Calculated properties

When an H atom (neighbours Zn at 1.68 Å (which has 3 O), Zn at 1.75 Å (3 O); nearest O at 2.90 and 2.93 Å) at an O vacancy holding one H (charge 0; as H on metal; the missing O was bonded to 1 Ga and 2 Zn; nearest metals Zn at 1.8 Å, Zn at 2.1 Å, Zn at 2.7 Å, Zn at 2.8 Å and Ga at 2.8 Å) in amorphous gallium zinc oxide with an atomic Ga:Zn ratio of 1:5 is calculated with LAK on r2SCAN geometries (remark: not checked against measurements; a learned potential made the glass; the structure isn't a minimum in HSE06; this form is never the stable one in HSE06), the isotropic ¹H hyperfine coupling is 5.3 MHz, the principal ¹H hyperfine value (smallest in size) is 4.2 MHz, the principal ¹H hyperfine value (middle in size) is 4.9 MHz and the principal ¹H hyperfine value (largest in size) is 6.8 MHz. We ran HSE06 on r2SCAN geometries on an H atom (neighbours Zn at 1.74 Å (which has 4 O), In at 2.06 Å (5 O); nearest O at 2.33 and 2.42 Å) with the most spin in its sphere at interstitial H (charge 0; as H on metal; nearest metals Zn at 1.7 Å, In at 2.1 Å, Ga at 2.7 Å, Zn at 2.8 Å and Ga at 3.0 Å) in amorphous InGaZnO₄ cooled from the melt at 270 K/ps (remark: a learned potential made the glass; the structure isn't a minimum in HSE06; this form is never the stable one in HSE06) and found that its isotropic ¹H hyperfine coupling is 842 MHz, its principal ¹H hyperfine value (smallest in size) is 839 MHz, its principal ¹H hyperfine value (middle in size) is 841 MHz and its principal ¹H hyperfine value (largest in size) is 846 MHz. When an H atom (neighbours Ga at 1.68 Å (which has 4 O), Ga at 1.68 Å (4 O); nearest O at 2.39 and 2.55 Å) at an O vacancy holding one H (charge 0; as H on metal; the missing O was bonded to 3 Ga; nearest metals Ga at 1.5 Å, Ga at 2.0 Å, Ga at 2.7 Å, Zn at 2.8 Å and Zn at 3.4 Å) in amorphous gallium zinc oxide with an atomic Ga:Zn ratio of 2:1 is calculated with LAK on r2SCAN geometries (remark: not checked against measurements; a learned potential made the glass; this form is never the stable one in HSE06), the isotropic ¹H hyperfine coupling is 6.7 MHz, the principal ¹H hyperfine value (smallest in size) is 5.2 MHz, the principal ¹H hyperfine value (middle in size) is 5.9 MHz and the principal ¹H hyperfine value (largest in size) is 9.2 MHz. When an H atom (neighbours In at 2.03 Å (which has 5 O); nearest O at 2.65 and 2.72 Å; H at 0.930 Å) at an O vacancy holding two H (charge +1; as H2; the missing O was bonded to 2 In, 1 Ga and 1 Zn; nearest metals Zn at 2.3 Å, In at 2.3 Å, In at 2.5 Å, Ga at 2.5 Å and In at 3.3 Å) in non-crystalline In–Ga–Zn oxide with [In]:[Ga]:[Zn] = 1:2:1 is calculated with LAK on r2SCAN geometries (remark: not checked against measurements; a learned potential made the glass; this form is never the stable one in HSE06), the isotropic ¹H hyperfine coupling is 238 MHz, the principal ¹H hyperfine value (smallest in size) is 224 MHz, the principal ¹H hyperfine value (middle in size) is 228 MHz and the principal ¹H hyperfine value (largest in size) is 262 MHz. We ran LAK on r2SCAN geometries on an H atom (neighbours Ga at 1.62 Å (which has 3 O); nearest O at 2.58 and 2.60 Å) at an O vacancy holding one H (charge 0; as H on metal; the missing O was bonded to 1 In and 3 Ga; nearest metals Ga at 1.7 Å, In at 2.2 Å, Ga at 2.3 Å, Ga at 2.4 Å and Ga at 3.0 Å) in non-crystalline In–Ga–Zn oxide with [In]:[Ga]:[Zn] = 1:3:2 (remark: not checked against measurements; a learned potential made the glass; this form is never the stable one in HSE06) and found that its isotropic ¹H hyperfine coupling is 82 MHz, its principal ¹H hyperfine value (smallest in size) is 76.0 MHz, its principal ¹H hyperfine value (middle in size) is 77.0 MHz and its principal ¹H hyperfine value (largest in size) is 93.0 MHz. We ran LAK on r2SCAN geometries on an H atom (neighbours Ga at 1.58 Å (which has 3 O); nearest O at 2.54 and 2.59 Å) at an O vacancy holding two H (charge +1; as one H on metal and a hydroxyl; the missing O was bonded to 3 Ga; nearest metals Ga at 2.0 Å, Ga at 2.2 Å, Ga at 2.6 Å, Ga at 2.7 Å and Ga at 2.9 Å) in glassy Ga₂O₃ (remark: not checked against measurements; a learned potential made the glass; this form is never the stable one in HSE06) and found that its isotropic ¹H hyperfine coupling is 20.9 MHz, its principal ¹H hyperfine value (smallest in size) is 18.9 MHz, its principal ¹H hyperfine value (middle in size) is 19.0 MHz and its principal ¹H hyperfine value (largest in size) is 24.7 MHz. We ran LAK on r2SCAN geometries on an H atom (neighbours Zn at 1.69 Å (which has 3 O), Zn at 1.76 Å (4 O); nearest O at 2.41 and 2.55 Å) at an O vacancy holding one H (charge 0; as H on metal; the missing O was bonded to 1 In and 2 Zn; nearest metals In at 1.7 Å, Zn at 2.2 Å, Zn at 2.5 Å, Zn at 2.6 Å and Zn at 3.1 Å) in amorphous indium zinc oxide with an atomic In:Zn ratio of 1:5 (remark: not checked against measurements; a learned potential made the glass; this form is never the stable one in HSE06) and found that its isotropic ¹H hyperfine coupling is 59.5 MHz, its principal ¹H hyperfine value (smallest in size) is 58.0 MHz, its principal ¹H hyperfine value (middle in size) is 58.4 MHz and its principal ¹H hyperfine value (largest in size) is 62.2 MHz. We ran HSE06 on r2SCAN geometries on an H atom (neighbours Ga at 1.61 Å (which has 3 O), Ga at 1.79 Å (4 O); nearest O at 2.48 and 2.49 Å) at an O vacancy holding one H (charge 0; as H on metal; the missing O was bonded to 2 Ga and 1 Zn; nearest metals In at 1.9 Å, Zn at 2.2 Å, Ga at 2.7 Å, In at 3.0 Å and Ga at 3.1 Å) in amorphous In-Ga-Zn oxide (In:Ga:Zn = 1:1:2) (remark: not checked against measurements; a learned potential made the glass; it may ionize in a larger cell; this form is never the stable one in HSE06) and found that its isotropic ¹H hyperfine coupling is 3.4 MHz, its principal ¹H hyperfine value (smallest in size) is 2.3 MHz, its principal ¹H hyperfine value (middle in size) is 2.4 MHz and its principal ¹H hyperfine value (largest in size) is 5.5 MHz. When an H atom (neighbours In at 1.84 Å (which has 4 O), In at 1.91 Å (5 O); nearest O at 2.52 and 2.77 Å) at an O vacancy holding one H (charge 0; as H on metal; the missing O was bonded to 2 In, 1 Ga and 1 Zn; nearest metals In at 2.0 Å, In at 2.0 Å, In at 2.6 Å, In at 3.3 Å and Ga at 3.5 Å) in non-crystalline In–Ga–Zn oxide with [In]:[Ga]:[Zn] = 5:1:3 is calculated with r2SCAN meta-GGA (remark: not checked against measurements; a learned potential made the glass; the structure isn't a minimum in HSE06; it may ionize in a larger cell; this form is never the stable one in HSE06), the isotropic ¹H hyperfine coupling is 31.3 MHz, the principal ¹H hyperfine value (smallest in size) is 29.9 MHz, the principal ¹H hyperfine value (middle in size) is 30.2 MHz and the principal ¹H hyperfine value (largest in size) is 33.7 MHz.